Simulation summary

r²SCAN + spin-orbit coupling run on orthorhombic HfO₃Sr [Imma], n-type carriers finished: highest power factor over relaxation time (300 K) = 5.9 ×10¹⁰ W/(m K² s), highest power factor over relaxation time (600 K) = 24 ×10¹⁰ W/(m K² s), highest power factor over relaxation time (900 K) = 50 ×10¹⁰ W/(m K² s)
HSE06 + spin-orbit coupling run on orthorhombic Ag₂Se₄SiSr [I222], valence-band holes finished: highest power factor over relaxation time (300 K) = 2.6 ×10¹⁰ W/(m K² s), highest power factor over relaxation time (600 K) = 7.1 ×10¹⁰ W/(m K² s), highest power factor over relaxation time (900 K) = 13 ×10¹⁰ W/(m K² s)